Simulation summary

* SbSe (P-3m1): r2SCAN+D4 E_form -0.22 eV atom⁻¹
* Ag₈Zn₃Sc₄ZrF₂₈ (P1): r2SCAN E_form -2.80 eV atom⁻¹
* CaTi(SO4)3 (R3c): r2SCAN E_form -2.06 eV atom⁻¹
* CrThSbO₆ (P-31c): r2SCAN+U E_form -2.74 eV atom⁻¹
* MnNi₂ (P4/mmm): r2SCAN E_form -0.21 eV atom⁻¹
* Ag₂₀Au₁₅Ga (Pmm2): r2SCAN E_form -0.06 eV atom⁻¹
* Nb₄Ni₅Sn₅ (I-4): r2SCAN E_form -0.29 eV atom⁻¹
* LiPdSn₂ (R3m): r2SCAN+rVV10 E_form -0.42 eV atom⁻¹
* Te₂O₃F₂ (P-1): HSE06+D3 E_form -1.43 eV atom⁻¹
* Rb2InGe4As7 (Pmn21): r2SCAN+rVV10 E_form -0.17 eV atom⁻¹
* Ca₃Zn₂Sn₃ (Cmcm): r2SCAN E_form -0.59 eV atom⁻¹
* YAgO₂ (R-3m): r2SCAN E_form -2.48 eV atom⁻¹